formula	space group	case	functional	remark	result
Ca3 Ga3 Ni2	#2	point defect Ga_Ni^{×}, cell size N_atoms = 32	LDA	-	DOS within ~0.4 eV of E_F 0.536 states/eV per atom
CaPbTi2O6	Amm2	neutral O vacancy (site 3 of 4), 30-atom cell	HSE	-	calculated widest band gap in the vicinity of the Fermi level 2.024 eV; calculated ε(lowest unoccupied) − ε(highest occupied) 1.641 eV
ordered Si0.5Ge0.25Sn0.25	#42	point defect Co_Si, 1/16 substitution	r²SCAN	doubtful	substitution energy 1.3 eV
F12 Mn1 Ta2	#2	-	rVV10	-	G_H 12.32 GPa; Young's modulus (Voigt–Reuss–Hill average) 30.34 GPa; max. atomic spin moment m_s 4.362 μB; Hill-averaged Poisson ratio 0.231
C1 P1 Sc3	#63	(110) surface, 13.3 Å thin film	AM05	-	DOS within ~0.2 eV of E_F 0.911 states/eV per atom
K2GeSe3	P-1	Ag substituting for K (site 1 of 2), 1 in 12	r²SCAN	-	a-axis lattice constant 6.834 angstrom; lattice parameter b 7.387 angstrom; lattice constant c 8.606 angstrom; average of the 6 shortest interatomic distances from the doping site 3.046 angstrom; per-atom volume change ΔV/V_0 -1.247 %
Co1 Fe1 Si1	#189	point defect Va_Fe^{×}, relative to the pure elements, supercell of 27 atoms	HSE	doubtful: it includes the strain energy of another functional's geometry	formation energy E_f 1.6 eV
Ac1 Cl1 O1	#129	-	r²SCAN	-	max. Γ phonon freq. (computed cell) 492.9 cm⁻¹
S4 Sc3	#139	point defect Va_S^{×} (4-fold site), 35-atom cell, Sc-rich growth conditions	TM	doubtful: it includes the strain energy of another functional's geometry	formation energy E_f 0.9 eV
MnCo2Al4	R-3m	-	GGA-PBEsol	-	DOS within ~0.4 eV of E_F 0.493 states/eV per atom; max. atomic spin moment m_s 2.652 μB
Mo1 Ru5	#38	point defect W_Mo, 1/6 substitution	GGA-PBEsol	-	DOS within ~0.4 eV of E_F 0.855 states/eV per atom
Ti3Ta2Al2C3	R-3m	neutral Ti vacancy (3-fold site), 40-atom cell, from the pure elements	r2SCAN+SOC	-	formation energy E_f 6.2 eV